With RPBE, we obtain for complex of one Ti atom on an Si site and one Si vacancy in titanium monosilicide (TiSi) (No. 62) (remark: not checked against measurements; uses lower magnetic states in which it wasn't relaxed) a pairing energy (> 0 is attractive) for Si vacancy and Ti on Si's site of 0.78 eV.
Calculations on a phosphorus-for-silicon substitution neighboring a silicon-site vacancy in 4H-silicon carbide (4H polytype, charge 0, spin 3/2, on the hexagonal site of Si and the quasi-cubic site of Si, about Cs symmetry, nucleus: C with 3 Si at 1.84 Å, 3.38 Å from the atom with the most spin, mean of 2 alike) with DD-PBE0 on HSE06 geometries yield an isotropic ¹³C hyperfine coupling constant of 40.0 MHz, an anisotropic ¹³C HFC A$_{aniso}$ (A∥ = A$_{iso}$ + 2A_aniso) of 18.4 MHz and a spin-up minus spin-down electron count in the atom's Voronoi cell of 0.632 electrons.
Calculations on an O atom (bonded to 2 In and 2 Ga; 3.44 Å from the defect) at interstitial H (charge +1; as a hydroxyl; nearest metals In at 2.6 Å, Ga at 2.8 Å, In at 2.8 Å, Ga at 3.0 Å and Ga at 3.0 Å) in amorphous indium-gallium oxide (1:1 In:Ga) with DFT-r2SCAN (remark: not checked against measurements; a learned potential made the glass; without the cell's charged background, about 0.2 eV higher per unit of positive charge; with the core hole its sign may differ) yield an initial-state O 1s core-level binding energy shift relative to the O average in the defect-free film of 0.49 eV and a change in the atom's initial-state O 1s binding energy on introducing the defect of -0.05 eV.
With DFT-r2SCAN, we obtain for a silicon-for-gallium substitution neighboring an oxygen-site vacancy in IGZO (InGaZnO$_4$) (No. 10) (Ga and Zn ordered in rows, charge +1, on the O site with 2 Ga at 1.88 to 2.15 Å and 2 Zn at 1.97 Å, atom: Si with 4 O at 1.63 to 1.66 Å, part of the defect) (remark: the vacancy's electrons may be shared out unevenly) a QTAIM atomic charge of Si in the ground state of 3.20 e.
Calculations on a Si dangling bond (backed by three Si, a centre of the Pb family) near the interface of SiO2 on Si0.75Ge0.25(110) strained to Si (0.8 Å into the Si0.75Ge0.25 from interface 2, Fermi level at the VBM of Si0.75Ge0.25, against H2 molecules) with DFT-HSE06 (remark: one site in one model; not checked against measurements) yield a formation energy in charge state +1, referenced to the H-passivated site of 1.13 eV, a formation energy in charge state 0, referenced to the H-passivated site of 1.08 eV and a formation energy in charge state -1, referenced to the H-passivated site of 1.94 eV.
Calculations on Pd$_2$Be intermetallic (No. 139) (r2SCAN structure) with LAK + Boltzmann transport with a constant mean free path (remark: the same calculation in r2SCAN missed its lab check) yield a 1/(e·abs(mean R$_H$)) at 295 K of 14.0 ×10²² cm⁻³ and a Hall mobility per nanometre of carrier mean free path (T = 295 K) of 0.483 cm² V⁻¹ s⁻¹.
With r2SCAN+rVV10, we obtain for an isolated slab of 4 cation layers cleaved from bulk rutile TiO$_2$ (P42/mnm) along the (110) plane (2×1 cell, with 2 HCl taken up on each face per 38 Å² cell) (remark: not checked against measurements) an effective coordination number (ECoN) of cation layer 1, counted from the surface (average of the two surfaces) of 5.8 and an effective coordination number (ECoN) of cation layer 2, counted from the surface (average of the two surfaces) of 5.9.
With rev-vdW-DF2//r2SCAN+rVV10, we obtain for SiH2I2 adsorbed on α-cristobalite SiO2(101) with 4.9 single silanols per nm² (coverage 0.61 per nm², intact) (remark: the same calculation in r2SCAN+rVV10 missed its lab check) an electronic adsorption energy ΔE$_{ads}$, exothermic negative of -0.44 eV.
Calculations on MoO2Cl2 adsorbed on a full inhibitor layer of acetic acid (bound by AcOH → C2H3O* + O* + ½ H2; 3.9 per nm²), less one molecule per cell, on clean molybdenum (110) surface (1.54 nm² cell) with r2SCAN+rVV10 yield a minimum interatomic distance between O of the adsorbed molecule and Mo of the substrate surface of 2.14 Å, a precursor Mo height above the top non-hydrogen atom of the undisturbed layer of -0.6 Å and a sum of the Bader net atomic charges over the adsorbed molecule of -1.23 e.
Calculations on polar o-phase HfO$_2$ (Pca2_1) doped with Y on 6.25% of cation sites, with 1.56% of the O sites vacant for charge compensation and a further 3.12% vacant uncompensated (stress-free, one quasi-random Hf30Y2O61 cell, single domain, axis 1 the long one and 3 along the polarization as counted from fluorite) with r2SCAN+rVV10 (remark: not checked against measurements; an electronic state is unsure) yield a second-order elastic constant C11 of 379 GPa, a second-order elastic constant C22 of 381 GPa, a second-order elastic constant C33 of 365 GPa, a second-order elastic constant C23 of 126 GPa, a second-order elastic constant C13 of 117 GPa and a second-order elastic constant C12 of 154 GPa.
Calculations on an intermediate of the gas-phase ligand exchange MoCl4 + Al(N(CH3)2)3 → Mo(N(CH3)2)Cl3 + Al(N(CH3)2)2Cl (triplet, with both the old and the new bonds) with PW6B95-D3(BJ)//ωB97X-D3(BJ) (remark: not checked against measurements) yield a ΔH(298 K) relative to separated reactants of -204.7 kJ/mol.
Calculations on an Al atom (bonded to 4 O at 1.79 to 1.82 Å; 2.7 Å into the amorphous Al2O3 from the electrode's outer plane) in a stack of TiN(001)/a-Al$_2$O$_3$/TiN(001) stack with DFT-r2SCAN (remark: one small model of the interface; the stack has a lower, rebuilt form) yield an aluminum net charge from Bader partitioning of the ground-state density of 2.58 e and a screening charge (electrons gained) on the core-hole atom in bands within roughly 1 eV of E$_F$ of 0.08.
With r2SCAN+rVV10, we obtain for Ga adatom on freestanding h-BN (monolayer) with a four-atom pore, made by removing one N and its three neighbours, with each of the 6 rim atoms capped by a single H (remark: this method missed its lab check) a maximum binding energy over all sites, relative to the free atom (positive = bound) of 0.50 eV, a transition-state energy relative to the isolated atom, for passage through the sheet of 0.52 eV, an E$_f$ at the lowest-energy site (μ_Ga = bulk Ga) of 2.54 eV, an energy at the through-sheet saddle point with respect to bulk gallium of 3.55 eV, a ΔE$_{min}$ (ref. adatom on pristine sheet) of -0.17 eV and an energy at the top of the pass-through path measured from the adatom state on the pristine monolayer of 0.84 eV.
Calculations on the gas-phase reaction NbBr4 → NbBr3 + Br with a collision-limit estimate on r2SCAN-D4//PBE0-D3(BJ) with Lindemann falloff (remark: not checked against measurements) yield a log10 of an upper bound on the rate constant in s⁻¹ at 300 °C, in 100 Pa of N$_2$ of -15.5.
With DFT-r2SCAN, we obtain for t-phase HfO$_2$ (space group P42/nmc) (clamped to the polar phase's (101) plane at 0% biaxial strain, in its own lowest orientation) (remark: not checked against measurements) a mean optical dielectric constant of 4.74.
Calculations on Sn segregated at the fcc Rh Σ5 (210)[001] symmetric tilt GB (substituting for Rh, 6.19 solute atoms per nm²) with PBEsol + Landauer transport (remark: the same calculation in r2SCAN missed its lab check on pure metals' clean boundaries; may not be converged) yield a solute contribution to the specific grain boundary resistance of 0.305 fΩ m², an areal resistance of 0.622 fΩ m², a mean reflection coefficient for electrons of 59.3 % and a Landauer conductance per unit area of 0.9536 ×10¹⁵ S/m².
Calculations on SrPtGe (strontium platinum germanide) (No. 198) (r2SCAN structure) with r2SCAN + Boltzmann transport with a constant relaxation time (remark: this method missed its lab check on Hall coefficients for a constant mean free path) yield an ordinary Hall coefficient R$_0$ in the weak-field limit at 295 K (negative for electron-like carriers) of 12.4 ×10⁻¹⁰ m³/C.
Calculations on the gas-phase reaction SnCl3(NEt2) → SnCl3 + NEt2 with ωB97M-V//PBE0-D3(BJ) (remark: not checked against measurements) yield a bond dissociation enthalpy at 298 K of 246.5 kJ/mol, a reaction Gibbs free energy at 298 K and 1 bar of 190 kJ/mol, a reaction Gibbs free energy at 500 K and 1 bar of 150 kJ/mol and a reaction Gibbs free energy at 700 K and 1 bar of 111 kJ/mol.
With CCSD(T)//PBE0-D3(BJ), we obtain for the gas-phase reaction HfCl3(OtBu) → HfCl3 + OtBu (remark: not checked against measurements) a bond dissociation enthalpy at 298 K of 542.6 kJ/mol.
Calculations on the elementary step *Al(CH₃)₃Cl + *RuCl₃ → *Al(CH₃)₂Cl + *Ru(CH₃)Cl₃ on the Ru(0001) surface with harmonic transition-state theory on RPBE//rev-vdW-DF2 (remark: the barrier may be far too high, as the path may not begin at the reactant's lowest pose; the path may not begin at the reactant's pose; only an estimate, as no saddle converged) yield a base-10 logarithm of the per-site reverse rate constant in s⁻¹ at 300 °C and unit coverages of 4.1.
Calculations on a Zn atom (bonded to 4 O and 1 H; to 5 O without the defect; 1.92 Å from the defect) at an O vacancy holding two H (charge +2; as one H on metal and a hydroxyl; the missing O was bonded to 2 In and 1 Zn; nearest metals In at 1.9 Å, Zn at 2.3 Å, In at 2.6 Å, Ga at 2.9 Å and Ga at 3.3 Å) in non-crystalline In–Ga–Zn oxide with [In]:[Ga]:[Zn] = 3:2:1 with HSE06 on r2SCAN geometries (remark: such values missed their lab check; a learned potential made the glass) yield a ⁶⁷Zn quadrupole coupling constant (C_Q) of 23.6 MHz.
With ωB97X-D3(BJ), we obtain for gaseous 4-MeOC6H4NH2⁻ (doublet, in loosely held pieces, anion of: 4-methoxyaniline) (remark: the ion is at best metastable) a shortest N–H distance of 1.015 Å, a shortest N–C distance of 1.455 Å, a shortest C-C distance of 1.391 Å, a shortest C–H distance of 1.094 Å and a shortest C–O distance of 1.273 Å.
With r2SCAN+rVV10, we obtain for Zn_1 on Co(0001) (remark: this method missed its lab check on barriers) a lowest hopping diffusion barrier of 0.076 eV.
Calculations on 5-layer MoS$_2$ with AbA CaC AbA CaC AbA stacking (sites lettered from the bottom, anions in capitals) with DFT (LDA) (remark: not checked against measurements) yield a lattice const. (fixed to the 1L value) of 3.120 Å, an electrostatic potential offset between vacuum plateaus (top minus bottom) of 0.0 mV and a perpendicular 2D polarization P$_⊥$ (positive from bottom to top) of 0.000 pC/m.
With DFT-HSE06, we obtain for an O vacancy near the interface of HfO$_2$/SiO$_2$ on the (001) surface of Si (3.5 Å into the amorphous HfO2 from interface 2, the first interface of SiO2 with HfO2, at a site bonded to 3 Hf) (remark: one site in one model; one charge is only metastable; the defect moves or rebonds away from this site; a nearby site is lower; a lower state of another sort isn't counted; a lower structure may be missing; this method missed its lab check; includes rebonding) a configuration-coordinate difference ΔQ between the +2 and +1 charge states of 17.9 amu^½ Å.
With r2SCAN+rVV10, we obtain for the hydroxylated (0001) surface of α-Al$_2$O$_3$ (15.3 bridging OH per nm²) after OH-to-Cl exchange of 5.1 per nm² (1.37 nm² cell) (remark: a rebuilt layer, which a real surface needn't reach) a mean net atomic charge (Bader) before modification, surface Al that gains 1 added Cl neighbors of 2.60 e, a mean atoms-in-molecules (AIM) Bader charge after the modification for surface Al having 1 added Cl in its coordination shell of 2.58 e, a pre-modification average Al–O back-bond distance (bonds that remain unbroken) at surface Al sites that bind 1 added Cl of 1.892 Å and an average backbond length to O after the modification for surface Al bound to 1 of the added Cl (intact backbonds only) of 1.851 Å.
With a mean-field microkinetic model on optB88-vdW//rev-vdW-DF2 (worse than guessing on published processes), we obtain for thermal ALD of CoSi2 on Si-terminated CoSi2(111) from Co(iPr-amd)2, then Si2Cl6, then H2 (doses: 10 Pa for 2 s then 100 Pa for 10 s then 100 Pa for 10 s, with 5 s purges, iPr-amd: N,N'-diisopropylacetamidinate) (remark: this model missed its lab check; growth from the precursor alone may be false; the precursor already loosens a ligand as it lands; the model has no sink for the precursor's carbon, so any that stays limits growth; saturation is unsure, as dense layers rebuild the surface; no growth of CoSi2, with solid C favoured; that may be false, as this functional puts deposition too far uphill) a net Co loading per cycle at T = 200 °C of 0.00 atoms/nm² and a net Si loading per cycle at T = 200 °C of 0.00 atoms/nm².
With PBE0-D3(BJ), we obtain for the gas-phase reaction B(NEtMe)3 → B(NHMe)(NEtMe)2 + C2H4 an imaginary frequency of the transition state (absolute value) of 642 1/cm, a transition-state C-H bond length (bond being broken) of 1.774 Å, a transition-state N-C bond length (bond being broken) of 1.575 Å and a N···H separation in the TS structure for the nascent bond of 1.112 Å.
With LDA on r2SCAN+rVV10 geometries, we obtain for a free-standing (001) film of 6 cation layers cut from monoclinic (P21/c) HfO2 (2×1 cell, bare, doped with 2 La for Hf and 1 O vacancy per 53 Å² cell, dopants in the second cation layer) (remark: not checked against measurements) an energy of solution of lanthanum from hexagonal La$_2$O$_3$, forming monoclinic HfO$_2$ of 0.497 eV per La and a change in the vacuum level difference across the slab relative to the undoped slab (surface closer to the dopants minus surface farther away) of -1.02 eV.
With rev-vdW-DF2, we obtain for atomic O on the Cu(111) surface (the most weakly bound atom of an adsorbed layer of 15.8 O atoms/nm² (8 per cell), with the others left on the surface, most stable site) (remark: magnetic, but relaxed without spin; metastable, as a structure with a displaced host atom lies over 1 eV lower) a height of the oxygen atom over the uppermost atoms of the pristine surface of 1.26 Å, a r(O–nearest Cu) of 1.87 Å, a distance from O to its nearest O neighbor in the adlayer of 2.59 Å and an atoms-in-molecules (AIM) charge of oxygen of -0.62 e.
With HSE06 on r2SCAN geometries, we obtain for an H atom (neighbours In at 1.80 Å (which has 4 O); nearest O at 2.85 and 2.94 Å) at an O vacancy holding one H (charge 0; as H on metal; the missing O was bonded to 3 In; nearest metals In at 2.1 Å, In at 2.5 Å, In at 2.5 Å, In at 3.3 Å and In at 3.6 Å) in In$_2$O$_3$ (amorphous) (remark: a learned potential made the glass; it may ionize in a larger cell; this form is never the stable one in HSE06) a s-orbital spin population in the atom's PAW sphere of 0.007 electrons.
With PBE0-D3(BJ)//ωB97X-D3(BJ), we obtain for the gas-phase ion-pair formation e⁻ + HfCp2F → HfCp2⁺ + F⁻ + e⁻ (remark: not checked against measurements) a thermodynamic threshold (T = 0 K) of 8.74 eV.